First-principles data

With PET-OMat-S+D3(BJ) (machine-learned potential), we obtain for an Al atom occupying a Sn lattice site in Hf2ZrSnSe8 (#156) (1 in 4) a substitution energy E_sub of -0.54 eV. Calculations on a Te atom occupying a S lattice site (site 1 of 4) in Li2CoGeS4 (#7) (1 in 16) with HSE06 yield a substitution energy E_sub of 1.18 eV. With r2SCAN, we obtain for a Sc atom occupying an Er lattice site in Cs2NaErCl6 (#225) (1 in 4) (remark: doubtful: the cells may be in different spin or electronic states, so their differences needn't come from the stated change) a substitution energy E_sub of -0.95 eV. Calculations on a Mg atom occupying an In lattice site in Ag4InBi (#216) (1 in 4) with optB88-vdW (remark: doubtful: it includes the strain energy of another functional's geometry) yield a substitution energy E_sub of -0.37 eV. Calculations on S substituting for N (next to 6 Ti) in Ti5Hf2C2N5 (P-1) (1 in 10) with r2SCAN yield a substitution energy E_sub of 2.03 eV. Calculations on V substituting for Te in Fr4TeO5 (I4) (1 in 4) with HSE06 (remark: doubtful: the cell's symmetry or starting geometry may have kept it from a lower structure) yield a substitution energy E_sub of -3.28 eV. With r2SCAN, we obtain for Zn substituting for B in BSi2P (I-42d) (1 in 10) a substitution energy E_sub of 2.60 eV. With MS0, we obtain for a Zn atom occupying a Ti lattice site in tausonite (strontium titanium oxide) (1 in 8) (remark: doubtful: it includes the strain energy of another functional's geometry) a substitution energy E_sub of 9.29 eV.